First-principles data

CrPtTe4 (space group P2/m), at 8 GPa | HSE06 | calculated bandgap energy: 0.00 eV
Ta2S5 (space group Pmm2, no. 25) | GGA-PBEsol (remark: doubtful: it includes the strain energy of another functional's geometry) | E_form: -0.66 eV atom⁻¹